[DFT-r2SCAN] H-type La2Si2O7, lutetium atom occupying a lanthanum lattice site (site 1 of 4), substituted fraction x = 1/8: substitution energy E_sub = 0.85 eV
[DFT-r2SCAN] LaPdAuIn (R3m), cadmium atom occupying a gold lattice site, substituted fraction x = 1/8: substitution energy E_sub = 0.67 eV
[DFT-PBEsol] Pt7In3 (P-1), nickel atom occupying a platinum lattice site (site 1 of 4), substituted fraction x = 1/21: substitution energy E_sub = 0.38 eV
[SevenNet-0 (machine-learned potential)] TiNbCo4Al2 (P-4m2), zirconium atom occupying a titanium lattice site, substituted fraction x = 1/4: substitution energy E_sub = 0.64 eV
[DFT-HSE06] ScRh2Ni (P4/mmm), copper atom occupying a nickel lattice site, substituted fraction x = 1/8: substitution energy E_sub = 0.08 eV
[MACE-MPA-0 (machine-learned potential)] Mo2Ga2C (P6_3/mmc), rhenium atom occupying a molybdenum lattice site, substituted fraction x = 1/16: substitution energy E_sub = 0.52 eV
[vdW-DF-cx] Y6In2N (Fm-3m), thallium atom occupying an indium lattice site, substituted fraction x = 1/8 (remark: doubtful: it includes the strain energy of another functional's geometry): substitution energy E_sub = 0.24 eV
[DFT-r2SCAN] BaSb3 (C2/m), Bi substituting for Sb (3-fold site), 1 in 24: substitution energy E_sub = 0.15 eV
[DFT-r2SCAN] Mg2Pd8Zn (Cmmm), lithium atom occupying a magnesium lattice site, substituted fraction x = 1/6: substitution energy E_sub = 0.92 eV
[DFT-HSE06] Ti5In2 (C2/m), Cd substituting for In, 1 in 8: substitution energy E_sub = 0.80 eV
[DFT (LDA)] Al5NAs3Sb (Cm), silicon atom occupying an arsenic lattice site (site 1 of 3), substituted fraction x = 1/18 (remark: doubtful: it includes the strain energy of another functional's geometry): substitution energy E_sub = 1.62 eV
[DFT (LDA)] Hf2STe3 (Pm), antimony atom occupying a tellurium lattice site (site 2 of 3), substituted fraction x = 1/12 (remark: doubtful: it includes the strain energy of another functional's geometry): substitution energy E_sub = 1.29 eV
[DFT-r2SCAN] Co2NiAl (P4/mmm), Sn substituting for Al, 1 in 8: substitution energy E_sub = 1.58 eV
[PET-MAD-S 1.6 (machine-learned potential)] Pt3Al (I4/mcm), Au substituting for Al, 1 in 8: substitution energy E_sub = 3.31 eV
[DFT-PBEsol] Ti2RuZn (P4/mmm), nickel atom occupying a zinc lattice site, substituted fraction x = 1/8: substitution energy E_sub = -0.04 eV
[r²SCAN+SOC] YAu3 (Pmmn), gallium atom occupying a gold lattice site (site 1 of 2), substituted fraction x = 1/24 (remark: doubtful: it includes the strain energy of another functional's geometry): substitution energy E_sub = 0.23 eV